First-principles data

Q: What does ωB97X-D3(BJ) give for gaseous Mg(EtCp)(OH)⁻ (doublet, anion of: (ethylcyclopentadienyl)(hydroxo)magnesium) (remark: the ion is at best metastable)?
A: The Hirshfeld partial charge on magnesium is 0.06 e, the Hirshfeld partial charge on the C5H4Et ligand is -0.60 e, the sum of Hirshfeld atomic charges over the OH ligand is -0.46 e, the Hirshfeld atomic spin population of magnesium is 0.76, the EtCp ligand Hirshfeld spin population is 0.16 and the unpaired spin population on the hydroxyl ligand from Hirshfeld analysis is 0.08.

Q: What does DFT-HSE06 give for the Si_Hf-Ta_Hf complex in HfO2 (hafnium oxide) [Pca21, #29] (charge -2, spin 1/2, about C1 symmetry, nucleus: O with 2 Hf at 2.01 to 2.21 Å and 1 Ta at 2.09 Å, 2.09 Å from the atom with the most spin) (remark: the electron may be partly the host's own; the sign means little, as η is near 1)?
A: The C_Q(¹⁷O) is 1.85 MHz and the quadrupolar asymmetry parameter η_Q is 0.99.

Q: What does r2SCAN+rVV10 give for a surface Al atom (bonded to 3 O, and to F of the adsorbate; 0.2 Å above the adsorbate-free surface's top heavy atom) beside intact adsorbed CH3F on clean (0001)-oriented α-Al2O3 surface (coverage = 0.73/nm2)?
A: The distance from Al to its nearest bonded O neighbour is 1.70 Å, the longest Al-O bond distance is 1.71 Å and the bond length between surface Al and adsorbate F is 1.89 Å.

Task: estimate the DFT-r2SCAN result for a single C atom inserted into amorphous TaC (one supercell, rate-limiting saddle of the lowest-barrier percolating path, C at 1.46 Å and Ta at 2.01, 2.04 and 2.11 Å nearby, without ZPE) (remark: not checked against measurements; a cell of the glass isn't fully settled; the settled glass's own saddles weren't calculated, which makes the barrier unsure; the chain of hops may not join up in DFT; exchange with the host's own atoms wasn't searched, and may be easier; for H in metallic glasses such barriers are mostly above the measured ones; a learned potential made the glass).
Answer: Q_perm per atom, from diamond 2.78 eV

Q: What does r2SCAN+rVV10 give for an O atom (bonded to H and C; donating an H bond to O) of intact adsorbed acetic acid on bare anatase-phase TiO2 (101) substrate (coverage = 0.86/nm2)?
A: The interatomic distance between bonded O and H atoms is 1.02 Å, the interatomic distance between bonded O and C atoms is 1.30 Å, the H···O hydrogen-bond length (as donor) is 1.56 Å and the height along the surface normal, measured from the adsorbate-free slab's topmost heavy atom is 2.0 Å.

Q: What does DFT-r2SCAN give for an O atom (bonded to 3 Ga and 1 Zn; 2.73 Å from the defect) at interstitial H (charge -1; as H on metal; nearest metals Ga at 1.6 Å, Zn at 2.0 Å, Ga at 3.1 Å, Zn at 3.1 Å and Zn at 3.2 Å) in amorphous ternary oxide containing gallium and zinc in a mole ratio of 5 to 1 (remark: such values missed their lab check; a learned potential made the glass; usually not the lowest form at this charge; includes a lasting rearrangement of the glass)?
A: The electric quadrupole coupling constant C_Q of the O-17 nucleus is 1.96 MHz and the η_Q is 0.27.

Task: estimate the HSE06 ΔSCF on r2SCAN+rVV10 geometries result for a C atom (in a molecule with no bond to the surface; bonded to H and 2 C; one of 3 alike) of intact adsorbed pyridine on α-cristobalite SiO2(101) surface with 2.4 OSi(CH3)3 and 2.4 OH groups per nm² (coverage = 0.61/nm2) (remark: not checked against measurements; one of several forms of this termination).
Answer: C 1s core-electron binding-energy shift relative to C bonded to H and 2 C in pyridine vapor, mean over 3 such atoms -0.34 eV

Q: What does r2SCAN ΔSCF on HSE06 geometries give for an Al atom (bonded to 3 O at 1.75 to 1.78 Å and 1 N at 1.84 Å; bonded to the added N; 1.7 Å into the amorphous Al2O3 from the interface) at an O vacancy with 2 N in place of 2 O beside it (charge +2; 0.6 Å into the amorphous Al2O3 from the interface) in a stack of amorphous Al2O3 on amorphous InGaZnO4 (remark: atoms' shifts narrowly missed their lab check; one small model of the interface; includes a wider rearrangement of the stack; an unsure alignment; atoms move off their sites; the frozen core made Al's shifts 12% off in test molecules)?
A: The ΔE_B(Al 2p) relative to the same atom in the defect-free system is -0.14 eV.

Task: estimate the harmonic transition-state theory on RPBE//rev-vdW-DF2 result for the reaction MoF5* → MoF4* + F* on Si-terminated Mo3Si(110) precovered with 7.4 Cl per nm² (1.35 nm² cell) (remark: the layer rearranges into a higher form than its reference, and a lower one may exist; it may split as it lands; the saddle has no imaginary mode on a rigid slab; may be too fast, as any rise to the separated fragments isn't counted; the reactant is unbound in this method, so this means little).
Answer: log10 of the forward rate coefficient in s⁻¹ at 200 °C 8.1, log10 of the forward rate coefficient in s⁻¹ at 300 °C 9.1 and log10 of the forward rate coefficient in s⁻¹ at 400 °C 9.7

Task: estimate the DFT-r2SCAN result for the recoil ejection of SiCl from the surface of Si0.5Ge0.5(100)-(2 × 1) with singly H-capped dimer atoms and 6.5 × 10¹⁴ cm⁻² of H replaced by Cl (entire SiCl fragment knocked perpendicularly away from the surface, initially held by 3 Si–Ge bonds with its Si atom 2.03 Å lower than the highest atom, lateral cell area 1.22 nm², 0 K) (remark: not checked against measurements).
Answer: unrelaxed binding energy of SiCl (cost of removal as a neutral unit, all atoms fixed) 5.61 eV

Q: What does DFT-r2SCAN give for wurtzite Al0.67Sc0.33N with Hf on 8.33% of the cation sites and C on 8.33% of the anion sites (unstressed single-domain crystal, disorder represented by a single Al28Sc16Hf4C4N44 quasirandom cell) (remark: not checked against measurements)?
A: The piezoelectric stress constant e33 is 2.92 C/m², the piezoelectric stress constant e31 is -0.75 C/m², the piezoelectric stress constant e15 is -0.17 C/m² and the piezoelectric stress constant e31,f of a clamped thin film is -2.82 C/m².

Task: estimate the PBEsol on r2SCAN geometries result for interstitial H (1.8 Å into the amorphous HfO2 from the electrode's outer plane; nearest its centre are H at 0.0 Å, Ta at 1.8 Å and Hf at 2.0 Å) in a stack of TaN(001)/a-HfO2/TaN(001) (+4.8 O/nm²) (remark: atoms' shifts narrowly missed their lab check; one small model of the interface; the stack has a lower, rebuilt form).
Answer: defect-induced initial-state Ta 4f CLS of a single atom at 1.8 Å from the centre of the defect -0.18 eV, defect-induced initial-state Hf 4f CLS of a single atom at 2.0 Å from the centre of the defect -0.09 eV, defect-induced initial-state O 1s CLS of a single atom at 2.1 Å from the centre of the defect -0.26 eV, defect-induced initial-state O 1s CLS of a single atom at 2.2 Å from the centre of the defect -0.32 eV, defect-induced initial-state O 1s CLS of a single atom at 2.3 Å from the centre of the defect -0.14 eV and defect-induced initial-state N 1s CLS of a single atom at 2.4 Å from the centre of the defect 0.03 eV

Q: What does DFT-HSE06 give for the B_Si-Ti_Hf complex in hafnon (hafnium silicate) (ground-state configuration in each charge state) (remark: the pair may not be bound; the supercell may bias an open shell's anisotropy; not checked against measurements)?
A: The lowest eigenvalue of the elastic dipole tensor in charge state -3, with the Fermi level at the VBM (positive for lattice expansion) is 0.7 eV, the elastic dipole P_mid (intermediate eigenvalue, positive for outward expansion of the crystal), charge -3, E_F = VBM is 1.7 eV and the largest eigenvalue of the defect force-dipole tensor at charge -3, with the Fermi level at the valence band edge (positive when the defect expands the lattice) is 6.1 eV.

Q: What does DFT-r2SCAN give for F off-centre on a vacant Si site in NiSi [Pnma] (MnP type structure, 96-site supercell)?
A: The second-highest elastic dipole eigenvalue is -0.1 eV and the maximum principal value of the elastic dipole P_ij is 6.9 eV.

Q: What does DFT-r2SCAN give for an O atom (bonded to 2 In and 2 Zn; 2.96 Å from the defect) at an O vacancy holding two H (charge +2; as one H on metal and a hydroxyl; the missing O was bonded to 1 In and 2 Zn; nearest metals Zn at 1.9 Å, Zn at 2.0 Å, In at 2.2 Å, Zn at 2.7 Å and Zn at 3.1 Å) in a-InGaZnO (In:Ga:Zn = 5:1:6) (remark: such values missed their lab check; a learned potential made the glass)?
A: The electric quadrupole coupling constant C_Q of the O-17 nucleus is 2.65 MHz and the η_Q is 0.54.

Q: What does DFT-PBEsol give for ordered Be-for-Ge substitution (1 per 16 Ge sites) in Ge (germanium) [Fd-3m, #227] (charge-neutral Ge15Be cell with R3m symmetry, under [111] uniaxial tensile stress, remaining stresses zero)?
A: The true stress at 15% elongation is 13.0 GPa, the true stress at 17.5% elongation is 14.2 GPa, the true stress at 20% elongation is 14.9 GPa, the true stress at 21.1% elongation is 14.9 GPa, the true stress at 22.5% elongation is 14.8 GPa and the true stress at 25% elongation is 14.4 GPa.